compound & space group & system & method & work function [eV] & measured \\
\hline
Ca$_3$SbO(110) surface & Pm$\bar{3}$m & - & r2SCAN & 3.03 & - \\
Ir$_3$AlSi$_3$(110) surface & P4$_1$ & - & PBEsol & 4.86 & - \\
Ti$_2$TcBe(103) surface & P4/mmm & - & r2SCAN & 4.31 & - \\
TiReSi$_4$(101) surface & P4/mmm & - & r2SCAN & 4.84 & - \\
CsCl-type HfOs(110) surface & - & - & r2SCAN & 4.55 & - \\
CaCu5-type ThNi$_5$(21$\bar{3}$1) surface & - & - & r2SCAN & 4.01 & - \\
LaOs2B2 & P6222 & (10-11) surface & r2SCAN+rVV10 & 3.15 & - \\
monoclinic ReSi4V(1 0 -2) slab & P21/m, no. 11 & - & r2SCAN & 4.53 & - \\
Pd$_2$Bi(10$\bar{1}$2) surface & P6$_3$/mmc & - & r2SCAN+rVV10 & 4.35 & - \\
Ni4Zn2AlGe & R-3m & (01-18) surface, no spin & r2SCAN & 4.85 & - \\
Al5GeP4 & I-4 & (110) surface & PBEsol & 4.54 & - \\
Ta$_2$Ru$_4$SnGe(114) surface & I4$_1$/amd & - & r2SCAN & 4.22 & - \\
YHfAu$_6$(110) surface & P4mm & - & r2SCAN & 4.23 & - \\
MgGaAl$_2$(111) surface & P4/mmm & - & r2SCAN & 3.91 & - \\
GdO(10$\bar{1}$0) surface & P6$_3$/mmc & - & r2SCAN+rVV10 & 3.35 & - \\
Hf2GeN & P63/mmc & (10-12) surface & r2SCAN & 3.96 & - \\
LaFe9Si4 & I4/mcm & (110) surface & r2SCAN & 3.46 & - \\
CsPdGa4Ge2 & P4/mmm & (001) surface & r2SCAN+rVV10 & 1.88 & - \\
Ni$_4$Hg$_2$Ga$_3$(001) surface & I4/mmm & non-spin-polarized & r2SCAN & 4.30 & - \\
Sn$_2$SbAs(0001) surface & R$\bar{3}$m & - & r2SCAN+rVV10 & 5.32 & - \\
Y$_6$Pt$_7$Zn(3$\bar{2}$$\bar{1}$2) surface & R$\bar{3}$ & - & r2SCAN & 3.43 & - \\
ScI$_2$(10$\bar{1}$3) surface & P$\bar{3}$m1 & - & r2SCAN+D4 & 3.85 & - \\
V$_3$Ge$_5$As(201) surface & C2 & - & r2SCAN & 4.38 & - \\
Hf$_2$OsSi$_2$(211) surface & P4/mbm & - & r2SCAN & 4.30 & - \\
fcc Tm(111) surface & - & - & r2SCAN & 3.43 & Tm (P63/mmc): work function 3.1 eV (polycrystal) \\
Tc3Co & Pmmn & (012) surface & r2SCAN & 4.81 & - \\
NbP(10$\bar{1}$1) surface & P6$_3$/mmc & - & r2SCAN & 3.84 & - \\
BaLaRuGeO(001) surface & P4/nmm & - & r2SCAN & 2.32 & - \\
Mg$_2$Ni$_3$Pt(11$\bar{2}$0) surface & P6$_3$/mmc & - & r2SCAN & 4.06 & - \\
Cs$_2$PdTl$_2$(001) surface & I4/mmm & - & r2SCAN+rVV10 & 1.48 & - \\
AlTi$_4$N$_3$ MAX phase(10$\bar{1}$0) surface & - & - & r2SCAN & 3.48 & - \\
Sr2Rh3 & Cmce & (010) surface & r2SCAN & 2.45 & - \\